Computed values

BEEF-vdW gives LuH2Br (space group R-3m) a calculated smallest direct gap of 2.216 eV.